DFT results

r2SCAN+D4 predicts that demicheleite-(I) (BiSI) has a magnetic moment per atom of 0.00 μ_B/atom.
r²SCAN predicts that Li3Au3GeSb2 (space group Imm2, orthorhombic) has a magnetic moment per atom of 0.00 μ_B/atom.
r²SCAN predicts that BaGa4 (space group I4/mmm, tetragonal) has a magnetic moment per atom of 0.00 μ_B/atom.
r2SCAN+D4 gives Li6NHBr2 (space group Fm-3m) a magnetic moment per atom of 0.00 μ_B/atom.
r²SCAN predicts that L12 ZrAl3 has a magnetic moment per atom of 0.00 μ_B/atom.
r2SCAN+rVV10 predicts that KB2PO6 (space group Pna21) has a magnetic moment per atom of 0.00 μ_B/atom.
r²SCAN predicts that Ti2Hg2C (space group P-3m1, trigonal) has a magnetic moment per atom of 0.00 μ_B/atom.
GGA-PBEsol predicts that LiSrBi2Br (space group P4/nmm, tetragonal) has a magnetic moment per atom of 0.00 μ_B/atom.
r²SCAN predicts that Na3TbCl6 (space group R3) (remark: 4f moments left out) has a magnetic moment per atom of 0.00 μ_B/atom.
HSE gives Sr3SnSeS3 (space group R3m, rhombohedral) a magnetic moment per atom of 0.00 μ_B/atom.
r²SCAN predicts that K2Ti2O5 (space group C2/m, monoclinic) has a magnetic moment per atom of 0.00 μ_B/atom.
r²SCAN predicts that SrMg2Pd2 (space group I4/mmm, tetragonal) has a magnetic moment per atom of 0.00 μ_B/atom.
r2SCAN+rVV10 gives NaBe4As4 (space group Cmmm, orthorhombic) a magnetic moment per atom of 0.00 μ_B/atom.
r²SCAN predicts that RbAu3 (space group P6/mmm) has a magnetic moment per atom of 0.00 μ_B/atom.
HSE gives K2NiF4-type Ca2GeO4 (space group I4/mmm) a magnetic moment per atom of 0.00 μ_B/atom.
r²SCAN predicts that ZrO2 (space group P-421m) has a magnetic moment per atom of 0.00 μ_B/atom.
r2SCAN+rVV10 predicts that Na2Tl2SiSe4 (space group P21) has a magnetic moment per atom of 0.00 μ_B/atom.
r2SCAN+rVV10 predicts that CsNbS3 (space group P63mc) has a magnetic moment per atom of 0.00 μ_B/atom.
r2SCAN+rVV10 predicts that RbC4H (space group R-3m) has a magnetic moment per atom of 0.00 μ_B/atom.
r²SCAN gives BeB2 (space group P6_3mc, hexagonal) a magnetic moment per atom of 0.00 μ_B/atom.
r2SCAN+rVV10 gives Ca2Tl6N (space group P-3m1, trigonal) a magnetic moment per atom of 0.00 μ_B/atom.
vdW-DF-cx gives Tl2SbF5 (space group P4mm, tetragonal) a magnetic moment per atom of 0.00 μ_B/atom.
GGA-PBEsol predicts that LuScPd2 (space group Fm-3m, cubic) has a magnetic moment per atom of 0.00 μ_B/atom.
r²SCAN predicts that NaPd3H2 (space group P4/mmm, tetragonal) has a magnetic moment per atom of 0.00 μ_B/atom.
r²SCAN gives 211 MAX phase Cr2AlC a magnetic moment per atom of 0.00 μ_B/atom.
r²SCAN predicts that C15 NaPt2 has a magnetic moment per atom of 0.00 μ_B/atom.
r2SCAN+rVV10 predicts that SrPdN (space group P4/mmm) has a magnetic moment per atom of 0.00 μ_B/atom.
r²SCAN gives LiPtAlGe (space group F-43m, cubic) a magnetic moment per atom of 0.00 μ_B/atom.
r2SCAN+rVV10 gives Cd7In2Te10 (space group C2, monoclinic) a magnetic moment per atom of 0.00 μ_B/atom.
r²SCAN predicts that Li2WO4 (space group I-42m, tetragonal) has a magnetic moment per atom of 0.00 μ_B/atom.
r²SCAN gives CaPb2F6 (space group P-62m) a magnetic moment per atom of 0.00 μ_B/atom.
r²SCAN gives TmPt2Al (space group Fm-3m) (remark: 4f moments left out) a magnetic moment per atom of 0.00 μ_B/atom.